compound & case & method & remark & Ga 1s BE shift (initial state only) vs. mean Ga BE of the defect-free film [eV] & initial-state contribution to the Ga 1s binding energy shift, referenced to the same atom with no defect present [eV] \\
\hline
non-crystalline InGaZnO4 formed by cooling at 3 kelvin per picosecond & Ga atom (bonded to 4 O; 3.46 Å from the defect) at an O vacancy holding one H (charge +1; as H on metal; the missing O was bonded to 2 In and 1 Zn; nearest metals Zn at 2.1 Å, In at 2.1 Å, In at 2.1 Å, Ga at 3.0 Å and Zn at 3.5 Å) & r2SCAN & not checked against measurements; a learned potential made the glass; without the cell's charged background, about 0.2 eV higher per unit of positive charge; with the core hole its sign may differ & 0.01 & 0.24 \\